DFT results

formula & space group & functional & ρ [g/cm³] & mean nearest-neighbor separation [Å] & unit-cell edge length a [Å] & c-axis length [Å] & average nearest-neighbor distance at the 6-coordinate Bi site [Å] \\
\hline
TaNb2Bi3 & I41md & r²SCAN & 11.99 & 2.871 & 3.829 & 37.55 & 2.879 \\